{"compound": "gas-phase oxidative addition Ru(cod)(CO)2 + NH3 → RuH(NH2)(cod)(CO)2", "system": "cod: 1,5-cyclooctadiene", "method": "PBE0-D3(BJ)//ωB97X-D3(BJ)", "remark": "the same calculation in ωB97M-V missed its lab check on transition metals' reaction enthalpies", "Δ_rH(298 K) [kJ/mol]": 10.3}
{"compound": "gas-phase reaction ZnH(OMe) → ZnH2 + HCHO", "method": "PBE0-D3(BJ)", "remark": "not checked against measurements", "ΔH_rxn at 298 K [kJ/mol]": 134.0, "ΔS(298 K, 1 bar) for the reaction [J/(mol K)]": 123}